Simulation summary

## monoclinic Sn6S2PoTe3 [C2/m]
DFT-r2SCAN results
minimum first-shell distance around Po: 3.179 Å
d_max from Po to its first coordination shell: 3.200 Å